anatase HfO2 [I4_1/amd] / SevenNet-0 (machine-learned potential) / ΔE vs. fluorite phase -76.70 meV per atom
baddeleyite (ZrO2) / DFT (PBEsol) / ΔE vs. fluorite phase -47.95 meV per atom